Computed values

compound; case; functional; remark; adsorption energy for molecular (undissociated) adsorption, negative if favourable [eV]
pristine Cu(111); "RuO4 adsorbed on a full inhibitor layer of 3-hexyne (bound by hexyne → C6H9* + ½ H2; 2.7 per nm²), less one molecule per cell,, 1.48 nm² surface unit cell"; r2SCAN+rVV10; not checked against measurements; -3.48
pristine Ru(0001); tetraisopropoxohafnium adsorbed, 1.57 nm² surface unit cell; RPBE//r2SCAN+rVV10; not checked against measurements; 0.97
amorphous SiO2 with 4.1 OH per nm²; "bis(diethylamino)silane adsorbed on a full inhibitor layer of (dimethylamino)trimethylsilane (bound by SiMe3(NMe2) + H* → SiC3H9* + C2H7N; 2.8 per nm²), less one molecule per cell,, 1.45 nm² cell"; r2SCAN+rVV10; "not checked against measurements; one patch of a glass that a learned potential made; the slab has a lower form"; -0.72
amorphous Al2O3 with 7.2 OH/nm²; "H2 adsorbed on a full inhibitor layer of benzotriazole (bound by benzotriazole + OH* → C6H4N3* + H2O; 3.6 per nm²), 1.11 nm² surface unit cell"; HSE06-D3(BJ)//r2SCAN+rVV10; "r2SCAN+rVV10 missed its lab check on layers' densities and losses; includes a surface proton's move; one patch of a glass that a learned potential made; the slab has a lower form"; -0.18
hydroxylated monoclinic ZrO2 (-111) surface with a bridging OH density of 4.5 nm⁻²; "HfCl4 adsorbed on a full inhibitor layer of trimethoxy(propyl)silane (bound by Si(nPr)(OMe)3 + H* → SiC5H13O2* + CH4O; 2.3 per nm²), less one molecule per cell,, 1.33 nm² surface unit cell"; optB88-vdW//r2SCAN+rVV10; not checked against measurements; -3.04
(2×1)-reconstructed Si0.5Ge0.5(100) with each dimer atom capped by one H; BCl3 adsorbed, 1.22 nm² surface unit cell; optB88-vdW//r2SCAN+rVV10; "not checked against measurements; one random arrangement of the alloy"; -0.38
pristine Mo(110); acetone adsorbed, 1.12 nm² surface unit cell; RPBE//r2SCAN+rVV10; "not checked against measurements; the adsorbed molecule has a nearly broken bond"; -0.68
bare TiN(100); "MoO2Br2 adsorbed on a full inhibitor layer of bis(dimethylamino)dimethylsilane (bound by SiMe2(NMe2)2 → SiC4H12N* + C2H6N*; 1.1 per nm²), 1.78 nm² cell"; optB88-vdW//r2SCAN+rVV10; not checked against measurements; -3.66
a-WO3 surface (4.1 OH nm⁻²) representing the native oxide of tungsten; "HfCl4 adsorbed on a full inhibitor layer of bis(dimethylamino)dimethylsilane (bound by SiMe2(NMe2)2 + 2 H* → SiC4H13N* + C2H7N; 2.0 per nm²), 1.46 nm² surface unit cell"; rev-vdW-DF2//r2SCAN+rVV10; "not checked against measurements; one patch of a glass that a learned potential made; other bonds change too"; -1.09
pristine W(110); "tetrakis(dimethylamido)hafnium adsorbed on a full inhibitor layer of (diethylamino)trimethylsilane (bound by SiMe3(NEt2) → SiC7H18N* + ½ H2; 2.0 per nm²), less one molecule per cell,, 1.48 nm² surface unit cell"; rev-vdW-DF2//r2SCAN+rVV10; not checked against measurements; -1.32
amorphous Si3N4 with surface densities of 4.3 NH2 and 4.3 NH per nm²; "tetrakis(dimethylamido)hafnium adsorbed on a full inhibitor layer of hexafluoroacetylacetone (enol) (bound by Hhfac + NH2* → C5HO2F6* + NH3; 1.7 per nm²), 1.16 nm² surface unit cell"; optB88-vdW//r2SCAN+rVV10; "not checked against measurements; one patch of a glass that a learned potential made; the slab has a lower form"; -0.99
amorphous Ta2O5 with 4.7 OH per nm²; "tetrakis(dimethylamido)hafnium adsorbed on a full inhibitor layer of (dimethylamino)trimethylsilane (bound by SiMe3(NMe2) + H* → SiC3H9* + C2H7N; 3.9 per nm²), 1.27 nm² cell"; HSE06-D3(BJ)//r2SCAN+rVV10; "not checked against measurements; one patch of a glass that a learned potential made; the slab has a lower form"; -0.77
a-MoO3 with 4.1 OH/nm² (Mo native oxide model); bis(acetylacetonato)dioxomolybdenum adsorbed, 1.46 nm² surface unit cell; optB88-vdW//r2SCAN+rVV10; "not checked against measurements; one patch of a glass that a learned potential made"; -1.93
amorphous InGaZnO4 with 6.9 OH/nm²; "HfCl4 adsorbed on a full inhibitor layer of (dimethylamino)trimethylsilane (bound by SiMe3(NMe2) + H* → SiC3H9* + C2H7N; 3.4 per nm²), 1.16 nm² surface unit cell"; ωB97M-V//r2SCAN+rVV10; "not checked against measurements; one patch of a glass that a learned potential made; the slab has a lower form"; -0.43
amorphous HfO2 with 6.7 OH/nm²; "dichlorobis(cyclopentadienyl)hafnium adsorbed on a full inhibitor layer of bis(dimethylamino)dimethylsilane (bound by SiMe2(NMe2)2 + H* → SiC4H12N* + C2H7N; 1.7 per nm²), 1.19 nm² surface unit cell"; r2SCAN+rVV10; "not checked against measurements; one patch of a glass that a learned potential made"; -0.67
amorphous Si2N2O with 1.7 NH2, 3.4 OH and 3.4 NH per nm²; Mo(CO)6 adsorbed, 1.18 nm² cell; optB88-vdW//r2SCAN+rVV10; "not checked against measurements; one patch of a glass that a learned potential made; the slab has a lower form"; -0.74
amorphous TiO2 with 4.1 OH/nm²; "tricarbonyl(trimethylenemethane)ruthenium adsorbed on a full inhibitor layer of aniline (bound by aniline + OH* → C6H6N* + H2O; 2.7 per nm²), less one molecule per cell,, 1.46 nm² surface unit cell"; optB88-vdW//r2SCAN+rVV10; "not checked against measurements; one patch of a glass that a learned potential made"; -0.91